Computed values

first transition state of Ge-O bond breaking in the aqueous etching of GeO2 by HF (modeled with the Ge(OH)3-OGe(OH)3 cluster), no further explicit waters, etchant at 1 mol/L, associative path; at this point: Ge-F forms and H transfer by ωB97M-V/SMD//B3LYP-D4 -> Ge-O WBO (bond to leaving group) 0.85, intrinsic atomic orbital (IAO) charge on the Ge center 1.81 e, IAO atomic charge on the departing O atom -0.92 e, Wiberg index of the developing Ge···F bond 0.09
AlN, Zr_{Al}-Zr_{Al} associate, charge -1, spin 1/2, about Cs symmetry, nucleus: Al with 4 N at 1.83 to 1.90 Å, 3.25 Å from the atom with the most spin, mean of 2 alike by DD-PBE0 on HSE06 geometries -> quadrupole coupling constant CQ(²⁷Al) -3.35 MHz, N↑ − N↓ in the atom's Voronoi cell 0.005 electrons
SiH2Cl2 adsorbed on α-Al2O3(0001) fluorinated to 5.1 terminal (μ1) F and 5.1 bridging F per nm², coverage 0.73 per nm², intact by r2SCAN+rVV10 (remark: at best metastable, as a reacted form is lower in r2SCAN+rVV10) -> closest bonding distance of adsorbate Cl to surface Al 2.49 Å, largest change in silicon-chlorine bond length on adsorption 0.095 Å, largest change in silicon-hydrogen bond length on adsorption -0.009 Å
P interstitial in a-Ta4N, relaxed from the largest voids, mean over sites by r²SCAN (remark: a learned potential made the glass) -> electrons lost by P at the lowest-barrier hop's transition state (Bader analysis) -1.49 e, Bader volume of P at the saddle point of the lowest-barrier hop 18.5 Å3, magnetic moment of P at the saddle point of the jump with the lowest migration barrier 0 Bohr magnetons, dNN(P) at the saddle point of the lowest-barrier hop 2.41 Å
baddeleyite-type HfO2, Fe_{Hf} by r2SCAN with HSE06 band edges (remark: less sure for a partly filled d or f shell; a charge may not be stable; the host's gap may be too narrow; this method missed its lab check) -> charge-state transition level (0/+) referenced to the VBM 1.00 eV, charge-state transition level (0/+) under the CBM 4.68 eV, charge-state transition level (-/0) referenced to the VBM 1.14 eV, charge-state transition level (-/0) under the CBM 4.54 eV, charge-state transition level (3-/2-) referenced to the VBM 5.63 eV, charge-state transition level (3-/2-) under the CBM 0.06 eV
C_Si–H complex near the SiO2/4H-SiC(11-20) interface, 6.8 Å into the 4H-SiC from interface 1 by HISS (remark: one site in one model; the same calculation in HSE06 missed its lab check) -> Et − Ev (+1/0), 4H-SiC 1.66 eV, Et − Ev (0/-1), 4H-SiC 3.05 eV
Al(CH3CH(CH2)CH3)2(CH2CHCH2) adsorbed on Al-terminated NiAl(100) by detailed balance with unit sticking on r2SCAN+rVV10//rev-vdW-DF2 (remark: the same calculation in rev-vdW-DF2 missed its lab check on binding energies) -> common logarithm of the desorption rate coefficient k_des in s⁻¹ at 200 °C -15.5, common logarithm of the desorption rate coefficient k_des in s⁻¹ at 300 °C -9.3, common logarithm of the desorption rate coefficient k_des in s⁻¹ at 400 °C -5.1
Si diffusion along the (11-23)[1-100] symmetric tilt grain boundary in hcp Ru by RPBE (remark: the same calculation in r2SCAN missed its lab check) -> Ea along [1-100], with any defect formation energy included 1.50 eV, Ea along [11-2-2], with any defect formation energy included 2.53 eV, activation energy difference relative to bulk diffusion, along the easiest direction -2.52 eV, activation energy in the easiest direction minus the bulk value, plus the segregation energy -3.49 eV
cassiterite (SnO2), vanadium substituting for tin, in its lowest form at each charge by HSE06 (remark: the supercell may bias an open shell's anisotropy; not checked against measurements) -> hydrostatic strain-induced shift in formation energy for charge state q = -1 at ΔV/V = -1.5%, with EF at the valence band maximum -52 meV, hydrostatic strain-induced shift in formation energy for charge state q = -1 at ΔV/V = +1.5%, with EF at the valence band maximum 48 meV, ΔE_form (-2% biaxial strain, (001) plane, q = -1, EF at VBM) -75 meV, ΔE_form (+2% biaxial strain, (001) plane, q = -1, EF at VBM) 61 meV, strain-induced shift in formation energy for charge state q = -1 with EF at the valence band maximum, uniaxial stress along [100], ε = -1% -5 meV, strain-induced shift in formation energy for charge state q = -1 with EF at the valence band maximum, uniaxial stress along [100], ε = +1% 9 meV
aluminum on the gallium site with added fluorine near the interface of a-HfO2 on a-InGaZnO4, 2.9 Å into the amorphous InGaZnO4 from interface 1 by r²SCAN (remark: one site in one model; a metastable level in HSE06; involves a charge at which the stack's own anions bond to each other; the same calculation in HSE06 missed its lab check) -> ε(+1/0) − E_VBM, a-InGaZnO4 0.40 eV
α-cristobalite SiO2(101) with a single-silanol density of 4.9 nm⁻², band of the umbrella of CH3 bonded to In (2 modes per cell) at the reacting site after the step O-SiMe3* + InMe3 → O-InMe2* + SiMe4 (earlier: SiMe3(NMe2) binds at O-H and loses NMe2 as HNMe2), 1.6 nm² cell by PBEsol (remark: such values missed their lab check in r2SCAN+rVV10; another conformer than in r2SCAN+rVV10; the product may have lower forms) -> intensity-weighted band centre (harmonic) 1147 cm^-1
B substituted for Si in the Σ5 (CSL) (310)[001] symmetric tilt grain boundary of Si (diamond structure), charge -1, one solute atom per 0.94 nm² by PBEsol (remark: not checked against measurements; no finite-size charge correction) -> minimum segregation energy over all sites, relative to a substitutional site in bulk Si (negative if bound) -0.17 eV
α-AlF3(01-12) at its sixfold site, ligand transfer F* + GaCl3 → Cl* + GaFCl2, which hands Cl to a top Al atom (originally bonded to 6 F), 1.92 nm² cell by r2SCAN+rVV10 -> Bader charge on the reacting Al atom in the transition state 2.64 e, Bader charge on the reacting F atom in the transition state -0.72 e, Bader charge on the reacting Ga atom in the transition state 1.87 e, Bader charge on the reacting Cl atom in the transition state -0.77 e
In-Zn-O in the amorphous phase (In:Zn at. ratio 2:1), O atom (bonded to 3 In at 2.02 to 2.12 Å), defect-free, quenched sample 5 by r²SCAN (remark: such values missed their lab check; a learned potential made the glass) -> ¹⁷O NMR quadrupolar coupling parameter C_Q 4.67 MHz, asymmetry ηQ of the quadrupole coupling tensor 0.73
reaction (MeCp)* → cyclo[C(CH2)CHCHCHCH]* + H* on Si-terminated HfSi(210) (axes b < c < a) by r2SCAN+rVV10//rev-vdW-DF2 (remark: not checked against measurements) -> reaction energy at infinite separation of the adsorbed species 0.28 eV
MgO, N_{O}-Va_{Mg} associate, charge 0, spin 1/2, about Cs symmetry, nucleus: Mg with 5 O at 2.01 to 2.09 Å, 2.82 Å from the atom with the most spin by DD-PBE0 on HSE06 geometries (remark: this charge is never the stable one) -> magnesium-25 quadrupole coupling constant eQV_zz/h 9.73 MHz, N↑ − N↓ in the atom's Voronoi cell 0.007 electrons